Simulation summary

With PET-OMat-S (machine-learned potential), we obtain for CrGeF$_{4}$ (C2/c, monoclinic) (remark: not the ground state; without LO-TO splitting) a top optical phonon of 442 cm⁻¹. With SevenNet-l3i5 (machine-learned potential), we obtain for RuIr$_{4}$Ni (Amm2, orthorhombic) (remark: without LO-TO splitting) a top optical phonon of 204 cm⁻¹. With PET-OMAD-S (machine-learned potential), we obtain for Ga$_{4}$Al$_{3}$Sb$_{2}$As$_{5}$ (Imm2, orthorhombic) (remark: without LO-TO splitting) a top optical phonon of 365 cm⁻¹. Calculations on Sr$_{4}$In$_{2}$Ag$_{6}$Sn$_{3}$Ge$_{5}$ (Fmm2, orthorhombic) with PET-MAD-S 1.6 (machine-learned potential) (remark: without LO-TO splitting) yield a top optical phonon of 215 cm⁻¹. With PET-OMAD-S (machine-learned potential), we obtain for In$_{2}$Ga$_{2}$PSb$_{3}$ (R3m, rhombohedral) (remark: without LO-TO splitting) a top optical phonon of 329 cm⁻¹. Calculations on C$_{6}$H$_{4}$S$_{4}$ (P2$_{1}$/c, monoclinic) (at 4.5 GPa) with PET-MAD-S 1.6+D3(BJ) (machine-learned potential) (remark: without LO-TO splitting) yield a top optical phonon of 3268 cm⁻¹. Calculations on BaPdSn2 (Cmcm) with PET-MAD-S 1.6 (machine-learned potential) (remark: without LO-TO splitting) yield a top optical phonon of 157 cm⁻¹. With GGA-PBEsol, we obtain for Pb$_{3}$Hg$_{3}$S$_{2}$Se$_{4}$ (P-3m1, trigonal) (remark: without LO-TO splitting) a top optical phonon of 228 cm⁻¹.